Computed values

Task: estimate the r2SCAN+D3(BJ) result for a sheet of ordered SnS1.2Se0.8 [C2/m, monoclinic] (2 monolayers).
Answer: valence band maximum below the vacuum level 6.50 eV

Task: estimate the r2SCAN result for As on the P site (As(P)) in Au3Na2KP2 [R-3m, rhombohedral] (1 of 16 replaced).
Answer: substitution energy E_sub 0.00 eV

Task: estimate the r2SCAN result for the neutral O vacancy (V(O)) (5-fold site) in NiLaO3 [Imma, orthorhombic] (40 atoms per supercell).
Answer: electronic density of states near the Fermi level (within about 0.4 eV) 0.103 states/eV per atom, degree of spin polarisation around EF 7.97 %, net spin magnetic moment per cell 7.957 Bohr magnetons and largest local spin magnetic moment μ_spin 1.335 Bohr magnetons

Task: estimate the HISS result for MoP2 [Cmc21, orthorhombic].
Answer: electronic density of states near the Fermi level (within about 0.4 eV) 0.112 states/eV per atom

Q: What does LDA give for neutral antisite Te on the Sn sublattice (Te(Sn)) (site 2 of 2) in Sn3PbTe4 [Cmmm, orthorhombic] (32-site supercell, all Δμ = 0 relative to the elemental phases) (remark: doubtful)?
A: The formation energy E_f is 1.17 eV.

Q: What does TASK give for Pt4Mo3Nb3W6 [Fmm2, orthorhombic]?
A: The electronic density of states near the Fermi level (within about 0.4 eV) is 0.826 states/eV per atom.

Task: estimate the PBEsol result for the neutral Pt vacancy (V(Pt)) in Zn4Pt4Mg5 [P-1, triclinic] (26-site supercell, all Δμ = 0 relative to the elemental phases).
Answer: formation energy E_f 1.69 eV

Task: estimate the rSCAN result for the (100) surface plane of AlGaBa [P4/nmm, tetragonal] (t_film = 6.7 Å) (remark: doubtful: it includes the strain energy of another functional's geometry).
Answer: surface energy σ 0.71 J/m²

Q: What does PBEsol give for Cd on the Cu site (Cd(Cu)) in ZnCu2I4 [I-42m, tetragonal] (1 of 10 replaced)?
A: The substitution energy E_sub is 0.81 eV.

Q: What does r2SCAN give for Ga on the Si site (Ga(Si)) (site 3 of 5) in Ge2Si5C5 [P3m1, trigonal] (1 of 20 replaced)?
A: The electronic density of states near the Fermi level (within about 0.4 eV) is 0.103 states/eV per atom.

Task: estimate the r2SCAN result for the (110) surface plane of Zn5Pd4Zr [P4/mmm, tetragonal] (t_film = 4.3 Å) (remark: doubtful).
Answer: electronic density of states near the Fermi level (within about 0.2 eV) 0.587 states/eV per atom

Q: What does PBEsol give for the neutral Zn vacancy (V(Zn)) in SnZnCu2O4 [C2/m, monoclinic] (32-site supercell, all Δμ = 0 relative to the elemental phases)?
A: The formation energy E_f is 3.51 eV.